DFT results

Task: estimate the MACE-MPA-0 (machine-learned potential) result for a neutral missing chromium atom in CrTiHfN3 (P3m1, No. 156) (24-atom cell, chemical potentials of the pure elements) (remark: not the ground state).
Answer: E_f 0.7 eV

Task: estimate the rVV10 result for a neutral missing indium atom (next to 1 Ga and 3 S) in In2GaSe2S (P3m1, No. 156) (36-atom cell, chemical potentials of the pure elements).
Answer: E_f 3.1 eV